Computed values

Formula; Symmetry; Functional; Bulk modulus [GPa]
Y9Bi2RuSe6; R-3, no. 148; r2SCAN+rVV10; 69
Na4IrPt6Ga6; Im-3m; DFT (r2SCAN); 117